Computed values

We ran r2SCAN on Sc6PSe3S2 (C2/m) and found that its ε2 at 3 eV excluding the intraband (Drude) term is 3.1 and its ε2 at 5 eV excluding the intraband (Drude) term is 8.3.
We ran r2SCAN on Mo3Rh2Pt2 (P-1) and found that its dNN(Mo–Rh) is 2.68 Å, its closest Mo–Mo contact distance is 2.70 Å and its dNN(Mo–Pt) is 2.70 Å.
When InAl2F9 (P321) is calculated with r2SCAN, the bulk modulus B0 is 27 GPa.
We ran r²SCAN+rVV10 on TiIrTe4 (P2/m) and found that its optical dielectric constant (real part, 633 nm) is 7.6 and its imaginary part of the dielectric function at 633 nm is 15.
When La5Co2Pt (I4/mcm) is calculated with r2SCAN, the number of electrons in occupied 5d states per Pt atom is 9.0 and the centroid of the occupied Pt 5d PDOS (EF = 0) is -3.25 eV.
We ran HSE06 on ReO3-type AlF3 and found that its calculated bandgap is 10.12 eV. Experiment gives AlF3 (R-3c) a band gap of 11.0 eV (approximate value).
We ran r2SCAN on CaEu2UN4 (I4/mmm) and found that its spontaneous magnetization is 1.30 T and its spin polarization ratio at the Fermi level is 100 %.
When La7AgBr12 (R-3) is calculated with r²SCAN+rVV10, the dNN(La–Br) is 3.03 Å and the dNN(Ag–La) is 3.04 Å.
When Ba2Mg4In3Ga (P-4m2) is calculated with r2SCAN, the L* value is 75, the colour parameter a* is 3, the CIELAB b* is -4 and the colour coordinate C* (CIELAB) is 5.
When Cs3Ce2ZrS6 (C2/m) is calculated with HSE06, the calculated bandgap is 0.28 eV.
When SbO2H5F6 (P-1) is calculated with r²SCAN+rVV10, the cell volume per atom is 10.3 Å³ per atom.
When KLi2TiCl6 (P-1) is calculated with r²SCAN+U+rVV10, the average Bader volume of K is 21.5 Å³, the average Bader volume of Li is 3.6 Å³, the average Bader volume of Ti is 9.4 Å³ and the average Bader volume of Cl is 31.0 Å³.
We ran r2SCAN on La2ScIr3Ge4 (P-4m2) and found that its ħω_p (intraband, unscreened) is 4.12 eV, its smallest principal Drude plasma energy ħω_p is 2.40 eV, its lowest plasmon energy is 15.87 eV, its plasmonic quality factor −ε1/ε2 at 633 nm is 0.04, its solar-weighted absorptance of an optically thick sample is 45 % and its visible light transmittance of a 10 nm film is 33 %.
We ran r2SCAN on VCoPdPt (I-4m2) and found that its bulk modulus B0 is 193 GPa.
We ran r²SCAN+rVV10 on Ba2CuAuSb2 (P-6m2) and found that its total DOS at the Fermi energy calculated with SOC is 0.02 per eV per atom.
We ran r2SCAN on La5Sn3Se (P63/mcm) and found that its number of electrons in occupied 5p states per Sn atom is 3.0, its centroid of the occupied Sn 5p PDOS (EF = 0) is -1.47 eV, its number of electrons in occupied 4p states per Se atom is 4.4 and its centroid of the occupied Se 4p PDOS (EF = 0) is -4.03 eV.